Calculated properties

According to B2GP-PLYP-D3(BJ)//ωB97X-D3(BJ), the capture of a free electron by vapor-phase Mo(C4H6)(CO) with dissociation to Mo(C4H6)⁻ + CO (ligand: butadiene) (remark: not checked against measurements; a ground state's spin is unsure) has a thermodynamic threshold energy at 0 K of 1.94 eV.
At the PBEsol level, lanthanum-doped tetragonal HfO2 (space group P42/nmc) with La on 12.5% of its cation sites and compensating vacancies on 3.12% of its O sites (clamped to the polar phase's (111) plane at +2% biaxial strain, in its own lowest orientation, one quasi-random Hf28La4O62 cell) (remark: not checked against measurements; the tetragonal cell is distorted, and is tetragonal only on average) shows a shortest edge length of the pseudo-cubic unit cell of 5.162 angstrom, an intermediate pseudocubic lattice parameter of 5.163 angstrom and a maximum pseudocubic lattice parameter of 5.217 angstrom.